DFT results

Q: What does PBE give for a neutral S vacancy (site 2 of 5) in W4S5Se3 (space group Pm) (24-atom cell)?
A: The calculated largest energy gap near the Fermi level is 0.220 eV and the calculated electronic gap between occupied and empty levels is 0.220 eV.

Q: What does r²SCAN give for a neutral vacancy on the thorium sublattice in orthorhombic thorium titanium boride ThTiB₄ (space group Cmmm, no. 65) (24-atom supercell)?
A: The average outward relaxation of the first-neighbor shell around the defect is 0.007 Å and the greatest distance moved by any host atom is 0.166 Å.

Task: estimate the PBE result for a neutral vacancy on the zinc sublattice (site 2 of 2) in orthorhombic ordered Mg₀.₂₅Zn₀.₇₅O (space group Pmm2, no. 25) (32-atom supercell).
Answer: M_tot per cell 2 μB and highest spin magnetic moment among all atomic sites 0.252 μB

Experimentally, Ag3Sb (dyscrasite, Pmm2) has a density of 9.74 g/cm³.
Task: estimate the PBE result for cubic silver antimonide Ag₃Sb (space group Pm3̄m, no. 221).
Answer: crystal density 9.335 g/cm³, ⟨dNN⟩ 3.037 Å, lattice parameter along the a axis 4.295 Å, mean nearest-neighbour (NN) distance of silver for a coordination number of 12 3.037 Å and mean nearest-neighbour (NN) distance of antimony for a coordination number of 12 3.037 Å

Q: What does LDA give for cubic ordered Ba₀.₂₅Sr₀.₇₅Cl₂ (space group Pm3̄m, no. 221)?
A: The formation energy is -2.9 eV atom⁻¹.

Q: What does PET-MAD-S 1.6 (machine-learned potential) give for trigonal Cu1 Ga1 S1 Se1 (space group P3m1, no. 156)?
A: The formation energy is -0.5 eV atom⁻¹.

Q: What does PBEsol give for rhombohedral Cl1 Li4 P1 (space group R3̄m, no. 166)?
A: The electron band mass is 0.31 m0.

Q: What does PBE give for orthorhombic vanadium niobium tantalum carbide V₂NbTa₂C₅(010) (space group Immm, no. 71) (8.8 Å thick layer)?
A: The surface formation energy is 1.3 J m-2.

Q: What does PBE give for a gallium atom occupying a cobalt lattice site in rhombohedral platinum cobalt oxide PtCoO₂ (space group R3̄m, no. 166) (1 of 7 replaced)?
A: The DOS near EF (about ±0.4 eV) is 0.259 states/eV per atom.

When bulk IrSn2 (Fm-3m) is measured, the band gap is 0 eV (a metal, no gap).
Q: What does WC give for cubic Ir-Sn compound IrSn₂(110) (space group Fm3̄m, no. 225) (11.2 Å thick layer)?
A: The calculated Eg is 0.0 eV.

Task: estimate the PBEsol result for the (11-20) surface of Si2CGe (space group P3m1) (7.0 Å film).
Answer: surface formation energy 1.0 J m-2

Task: estimate the PBEsol+D3(BJ) result for a neutral vacancy on the bismuth sublattice (site 1 of 2) in a sheet of Bi2 In1 Sb1 Te6 (20-atom supercell) (remark: doubtful).
Answer: M_tot per cell 0.001 μB and highest spin magnetic moment among all atomic sites 0.000 μB

Task: estimate the r²SCAN result for a tungsten atom occupying a niobium lattice site in orthorhombic calcium bismuth niobium oxide Ca₂BiNbO₆ (space group Amm2, no. 38) (1 of 4 replaced).
Answer: M_tot per cell 1 μB

Task: estimate the r²SCAN result for a lead atom occupying an indium lattice site (site 2 of 5) in triclinic indium aluminum arsenide In₅AlAs₆ (space group P1, no. 1) (1 of 20 replaced).
Answer: lattice parameter along the a axis 4.278 Å, b 8.562 Å, cell length c 9.586 Å, ⟨d⟩ from the doped site to its 4 NNs 2.763 Å and volume change per atom 1.143 %

Task: estimate the LDA result for monoclinic Au-Cu-Al compound AuCuAl₂(001) (space group P2₁/m, no. 11) (6.3 Å thick layer) (remark: doubtful: it includes the strain energy of another functional's geometry).
Answer: surface formation energy 2.0 J m-2

Experiment gives CoPd (Fm-3m) a saturation moment per atom of 1.16 μB (extrapolated to 0 K and infinite field, magnetic induction).
Q: What does PBE give for tetragonal Co-Pd compound CoPd (space group P4/mmm, no. 123)?
A: The magnetization M is 1.1 μB per atom.

Task: estimate the LDA result for cubic Mg-Al compound MgAl (space group Fd3̄m, no. 227) (remark: doubtful).
Answer: DOS near EF (about ±0.2 eV) 0.489 states/eV per atom

Task: estimate the PBEsol result for a thin film exposing the (010) face of barium aluminum antimonide Ba₂AlSb (ca. 10 Å thick, in the ordered crystal's own setting, outermost Sb sites occupied by As).
Answer: DOS near EF (about ±0.2 eV) 0.899 states/eV per atom

Task: estimate the PET-OMAD-S (machine-learned potential) result for Ta4As3P (space group C2).
Answer: S-wave velocity of the polycrystalline material 2.789 km s⁻¹ and θD from elastic constants 362.3 K

Task: estimate the PBE result for Fe2NiNO (space group I4mm).
Answer: DOS near EF (about ±0.2 eV) 0.829 states/eV per atom, degree of spin polarisation around EF -57.81 % and highest spin magnetic moment among all atomic sites 3.450 μB

Experimentally, HfO2 (phase not stated) has an electron affinity of 2.7 eV.
Q: What does MS2 give for the (001) surface plane of orthorhombic HfO₂ (hafnium oxide) (space group Pbca, no. 61) (15.1 Å thick layer)?
A: The electron affinity is 3.8 eV.

Task: estimate the r²SCAN result for orthorhombic barium chloride(001) (14.0 Å thick layer) (remark: doubtful: it includes the strain energy of another functional's geometry).
Answer: surface formation energy 0.3 J m-2

In experiments on CoSi2 (Fm-3m), the work function is 4.4 eV (approximate mid-value of reported values).
Q: What does LDA give for CaF2-type cobalt disilicide(110) (5.6 Å thick layer)?
A: The workfunction is 5.1 eV.

Q: What does PBEsol give for a thin film exposing the (001) face of TiSi (titanium monosilicide) (about 10 Å thick, with carbon in place of the outermost silicon)?
A: The calculated Eg is 0.0 eV.